[r2SCAN] NiPo2Cl in R-3m: volumetric mass density = 8.50 g/cm³, decomposition energy ΔE_d (compound minus competing phases) = 75 meV per atom, E_coh = 2.94 eV atom⁻¹, total density of states (TDOS) at E_F = 0.35 per eV per atom